First-principles data

crystal	space group	functional	electron density-of-states effective mass [m0]	Nc at 300 K [cm^-3]	ΔE to next CB [eV]	effective mass of holes [m0]	mh* (DOS) [m0]	hole effective density of states (Nv) at 300 K [cm^-3]
CsTiO5As	Pna2_1, #33	r2SCAN	6.3	3.9e+20	0.00	4.3	6.3	4e+20